DFT results

Within DD-PBE0 on HSE06 geometries, Y at the Zr position adjacent to an O-site vacancy ($\mathrm{Y_{Zr}}$–$\mathrm{V_{O}}$) in hafnium zirconate (space group #7) (polar orthorhombic phase, Hf and Zr in alternate (001) planes, charge 0, spin 1/2, on the O site with 1 Hf and 2 Zr at a mean 2.11 Å, about C1 symmetry, nucleus: Zr with 6 O at 2.01 to 2.25 Å, 3.59 Å from the atom with the most spin) (remark: the isotropic part lacks core polarization) is found to have an axial ⁹¹Zr hyperfine coupling b (A∥ = a + 2b) of -10.5 MHz.
Cl at the O position adjacent to Ga at the Zr position ($\mathrm{Cl_{O}}$–$\mathrm{Ga_{Zr}}$) in monoclinic zirconium oxide (charge -1, spin 1/2, on the O site with 3 Zr at a mean 2.09 Å, about C1 symmetry, nucleus: Zr with 7 O at 2.05 to 2.30 Å, 3.29 Å from the atom with the most spin) was studied in DD-PBE0 on HSE06 geometries (remark: hardly checked against measurements for such a metal; this charge is never the stable one; the orbital term is left out, and may be large; the isotropic part lacks core polarization), where its axial ⁹¹Zr hyperfine coupling b (A∥ = a + 2b) equals -1.21 MHz.